Simulation summary

Q: What does DFT (r2SCAN) give for the (01-11) surface of CaGe2 in P-3m1?
A: The surface energy γ is 0.64 J/m2.